DFT results

1. Zn diffusion in bulk Cu: RPBE (remark: the same calculation in r2SCAN missed its lab check) substitutional Zn energy relative to the most stable Zn site there 0.00 eV, relative energy of the substitutional Zn–vacancy pair on Cu sites, referenced to the most stable Zn state there 0.94 eV
2. Zn diffusion along the Σ13 (31-40)[0001] symmetric tilt grain boundary in hcp Ru: RPBE (remark: the same calculation in r2SCAN missed its lab check) substitutional Zn energy relative to the most stable Zn site there 0.00 eV, relative energy of the substitutional Zn–vacancy pair on Ru sites, referenced to the most stable Zn state there 1.03 eV, energy of the Zn interstitial/interstitialcy relative to the lowest-energy Zn configuration there 1.74 eV
3. Zn diffusion along the coincidence interface of Cu(111) with bcc Ta(110), matched at 14:10 surface cells, rotated by 10.2°, Ta strained by 3.1% and -2.7%: PBEsol (remark: the same calculation in r2SCAN missed its lab check; an idealized interface) substitutional Zn energy relative to the most stable Zn site there 0.00 eV, relative energy of the substitutional Zn–vacancy pair on Cu sites, referenced to the most stable Zn state there 0.53 eV